DFT results

Task: estimate the r²SCAN+U+rVV10 result for RbLiCoCl4 in P21/m.
Answer: absolute value of the nuclear quadrupole coupling constant of lithium 0.015 MHz, highest nuclear quadrupole resonance frequency of lithium 0.009 MHz, EFG Vzz (Co) 1.16 ×10²¹ V/m², quadrupole asymmetry parameter for cobalt 0.79, absolute value of the nuclear quadrupole coupling constant of cobalt 11.8 MHz and highest nuclear quadrupole resonance frequency of cobalt 2.36 MHz